Calculated properties

The (31-1) surface of Ca2Hf3O8 (C2/m) (ending in O over O and HfO, from the bulk band edges) was studied in HSE06, where its VBM depth below vacuum equals 7.57 eV.